Computed values

When a tantalum substitutional on lutetium in C-type lutetium disilicate (with 12.5% tantalum) is calculated with r²SCAN+D3(BJ)-ATM, the total spin moment m_s of the cell is 2 Bohr magnetons and the maximum spin magnetic moment on a single atom is 1.038 Bohr magnetons.
When SnGe2SiTe5S3 (P1) is calculated with MACE-MPA-0+D3(BJ) (machine-learned potential), the heat of formation is -0.17 eV/atom.
We ran optB88-vdW on a sulfur substitutional on selenium (3-fold site) in BiSb5Se2Te7 (P3m1) (1 out of 6) (remark: doubtful: it includes the strain energy of another functional's geometry) and found that its substitutional energy is -0.10 eV.
When La5Tl3 (I4/mcm) is calculated with DFT-r2SCAN, the heat of formation is -0.48 eV/atom.
When a (110) film of PdNi2Zn3 (thickness of about 8 Å, with substitution of the outermost Ni by Pt) is calculated with DFT-HSE06, the calculated electronic band gap is 0.00 eV.
We ran DFT-HSE06 on a vanadium substitutional on chromium in NbCrPt6 (P4/mmm) (1 out of 4) and found that its DOS near E_F (about ±0.4 eV) is 0.339 states/eV per atom, its spin polarization around the Fermi energy is 18.17 %, its total spin moment m_s of the cell is 13.35 Bohr magnetons and its maximum spin magnetic moment on a single atom is 3.606 Bohr magnetons.
We ran DFT-r2SCAN on Ag7Cu3 (Amm2) and found that its calculated electronic band gap is 0.00 eV.
We ran DFT-PBEsol on a neutral Mg vacancy in Mg4IrCu3 (P4/mmm) (32-atom cell) and found that its DOS near E_F (about ±0.4 eV) is 0.384 states/eV per atom.
When the KTlCu2Cl4 (010) surface (I222) (d_slab = 14.7 Å) is calculated with DFT-r2SCAN, the calculated direct gap E_g,dir is 2.907 eV.
When a sheet of In5GaTeSe5 (Cm) (2 monolayers) is calculated with r²SCAN+D3(BJ) (remark: doubtful), the IP is 5.70 eV.
We ran DFT-PBEsol on AgAuIn2Sn2 (P-4m2) and found that its V/N is 24.1 Å³ per atom.
When a rhenium substitutional on titanium in 1T-titanium disulphide (1 out of 9) is calculated with PET-MAD-S 1.6 (machine-learned potential) (remark: doubtful: it includes the strain energy of another functional's geometry), the substitutional energy is 3.93 eV.
We ran DFT-r2SCAN on Nb4Co3PtGe4 (Pm) and found that its heat of formation is -0.48 eV/atom.
When a neutral Sc vacancy (12-fold site) in Sc6RuBi2 (P-62m) (27-atom cell, from the pure elements) is calculated with DFT-HSE06 (remark: doubtful: it includes the strain energy of another functional's geometry), the ΔE_f is 1.97 eV.
We ran vdW-DF on S substituting for Si in Mg2Si (Fm-3m) (1 in 16) (remark: doubtful: it includes the strain energy of another functional's geometry) and found that its substitutional energy is -1.28 eV.
When the RbSrSb (100) surface (P4/nmm) (d_slab = 14.0 Å) is calculated with DFT-PBEsol, the E_vac − E_CBM is 2.45 eV.
When a chlorine substitutional on oxygen (4-fold site) in CaCu2O3 (Pmmn) (1 out of 24) is calculated with DFT-PBEsol, the substitutional energy is 2.00 eV.
We ran DFT-PBEsol on the neutral cobalt vacancy (site 1 of 5) in IrCo5 (Cm) (36-atom host supercell) and found that its average nearest-neighbor outward relaxation at the defect site is -0.009 Å and its maximum host-atom displacement is 0.058 Å.
When a silicon substitutional on oxygen (6-fold site) in Ba3SrNb2O9 (P-3m1) (1 out of 18) is calculated with DFT-HSE06, the calculated energy separation between the highest filled and lowest empty states is 0.000 eV.
We ran DFT (LDA) on the SrCuGaN (100) surface (P4/nmm) (d_slab = 15.0 Å) and found that its work function is 3.08 eV.
We ran DFT-PBEsol on N substituting for O in Sr2FeTaO6 (Fm-3m) (1 in 24) (remark: not the ground state; doubtful: the cell isn't fully relaxed) and found that its DOS near E_F (about ±0.4 eV) is 0.249 states/eV per atom, its spin polarization around the Fermi energy is -21.14 %, its total spin moment m_s of the cell is 15.35 Bohr magnetons and its maximum spin magnetic moment on a single atom is 3.651 Bohr magnetons.
When the neutral oxygen vacancy (site 2 of 3) in a sheet of CuGeO3 (copper metagermanate) (30-atom host supercell) is calculated with GAM (remark: not the ground state; doubtful: the moment doesn't fit the electron count, so bands are partly filled on this k-mesh), the calculated largest E_g near the Fermi energy is 1.497 eV and the calculated energy separation between the highest filled and lowest empty states is 0.000 eV.
When a silver substitutional on silicon in ε-cobalt monosilicide (with 3.12% silver) is calculated with r²SCAN+rVV10 (remark: doubtful: the moment doesn't fit the electron count, so bands are partly filled on this k-mesh), the calculated energy separation between the highest filled and lowest empty states is 0.000 eV.
When the ordered In0.6Al0.4P (100) surface (C2) (d_slab = 13.5 Å) is calculated with DFT-PBEsol, the E_vac − E_CBM is 4.14 eV.